First-principles data

According to HSE, a neutral oxygen monovacancy (V(O)) (next to 2 Ge and 1 Pd) in a sheet of Pd2GeO6 (27-atom cell) (remark: doubtful) has an electron affinity of 5.90 eV.

According to TASK, a 2D sheet of ordered WS1.5Te0.5 (P2/m) (1 layer) (remark: doubtful) has an electron affinity of 2.88 eV.